S3SnSr [R3m], at 3 GPa / rev-vdW-DF2 / (V − V_0)/V_0: -4.902 %
hcp Y / r²SCAN (remark: without LO-TO splitting) / highest-frequency Γ mode without LO–TO splitting: 159 cm^-1
Fe2PSi [Pmc2_1], spins alternating (001) planes / PBE / volume per atom: 11 Å^3/atom
Pb3STe2 [P-3m1] / WC / volume per atom: 31 Å^3/atom